DFT results

- MgCdS2(010) surface (Cm, No. 8), 6.1 Å thin film: GGA-PBEsol surface formation energy 0.6 J/m^2
- HfZr3N (Pm-3m, No. 221): r²SCAN cell parameter a 4.549 Å, volumetric mass density 8.222 g/cc, ⟨d_NN⟩ 2.463 Å, mean separation ⟨d⟩ between nitrogen and its 6 closest neighbors 2.275 Å
- CsF2 (I4/mmm): BLYP D(E) averaged from about 0.4 eV below to about 0.4 eV above E_F 0.584 states/eV per atom
- AlB3N4(11-20) surface (R3m, No. 160), 6.7 Å thin film: GGA-PBEsol electron affinity χ 3.5 eV
- PtPd2Te3Se3 (R3, No. 146), 2D form, 4 ML: LDA D(E) averaged from about 0.2 eV below to about 0.2 eV above E_F 0.402 states/eV per atom
- Y2RuPt3Ga4 (P-4m2, No. 115), neutral Ru vacancy, pure-element reservoirs, 40-atom supercell: GGA-PBEsol defect formation enthalpy ΔH_f 0.3 eV
- Pd2SnTe3Se3 (Cm, No. 8), neutral H interstitial, pure-element reservoirs, 27-atom supercell: LDA (remark: doubtful: it includes the strain energy of another functional's geometry) defect formation enthalpy ΔH_f 0.2 eV
- La4Sc(101) surface (I4/mmm, No. 139), 7.2 Å thin film: r²SCAN electron work function 2.8 eV
- ZrCo4P2 (P42/mnm, No. 136), neutral Zr vacancy, 28-site supercell: LDA D(E) averaged from about 0.4 eV below to about 0.4 eV above E_F 1.080 states/eV per atom, net spin magnetization integrated over the cell 0.004 Bohr magnetons, largest single-site spin moment (m_max) 0.003 Bohr magnetons
- Hf4InGaN2(11-20) surface (P-6m2, No. 187), 8.0 Å thin film: HISS (remark: doubtful: it includes the strain energy of another functional's geometry) surface formation energy 2.0 J/m^2
- Cs2CrF6(110) surface (Fm-3m, No. 225), 12.6 Å thin film: HSE electron affinity χ 5.6 eV
- pentaniobium trisilicide (I4/mcm, No. 140), Sc substitutional on Nb (site 3 of 3), 10% Sc substitution: vdW-DF-cx D(E) averaged from about 0.4 eV below to about 0.4 eV above E_F 0.402 states/eV per atom
- BaMgAgGa(11-20) surface (R3m, No. 160), 4.7 Å thin film: r²SCAN D(E) averaged from about 0.2 eV below to about 0.2 eV above E_F 0.702 states/eV per atom
- Sr2IrGe(010) surface (Amm2, No. 38), 11.8 Å thin film: r²SCAN D(E) averaged from about 0.2 eV below to about 0.2 eV above E_F 0.613 states/eV per atom
- K2NiF4-type C2S (I4/mmm, No. 139), Cu substitutional on Ca, 1 in every 10 substituted: r²SCAN cell parameter a 3.542 Å, c 11.71 Å, average of the 9 shortest interatomic distances from the doping site 2.461 Å, relative change in volume per atom -0.768 %
- PdGeBi(001) surface (C2/m, No. 12), 15.0 Å thin film: optPBE-vdW D(E) averaged from about 0.2 eV below to about 0.2 eV above E_F 0.445 states/eV per atom
- CaIrGa4 (Pmma), (001) surface, 13.8 Å film: GGA-PBEsol surface formation energy 1.1 J/m^2
- CdHgTe2 (P3m1, No. 156), Cu substitutional on Cd (site 3 of 3), 1 in every 9 substituted: r²SCAN calculated electronic gap between occupied and empty levels 0.000 eV
- BaRuZnP, (100) thin film, around 8 Å in thickness, indices relative to the ordered structure's axes, outermost Ru exchanged for Os: r²SCAN electron work function 2.8 eV
- La2OS2, (010) thin film, around 8 Å in thickness, indices relative to the ordered structure's axes, outermost S exchanged for Te: PBEsol+D3(BJ) electron affinity χ 3.8 eV
- La3Y2Au3 (Immm), (001) surface, 10.9 Å film: r²SCAN calculated VBM–CBM gap 0.0 eV
- Zr2Ta2MoC5 (C2/m, No. 12), neutral C vacancy (next to 6 Ta), pure-element reservoirs, 30-atom supercell: optB88-vdW (remark: doubtful: it includes the strain energy of another functional's geometry) defect formation enthalpy ΔH_f 0.7 eV
- Ba2TiRuO6 (P4/mmm, No. 123), neutral O vacancy (next to 1 Ru and 1 Ti), pure-element reservoirs, 40-atom supercell: MACE-MPA-0 (machine-learned potential) defect formation enthalpy ΔH_f 3.5 eV
- NaBaBO3 (C2/m, No. 12): r2SCAN+D4 calculated largest gap near E_F 4.419 eV, calculated electronic gap between occupied and empty levels 4.419 eV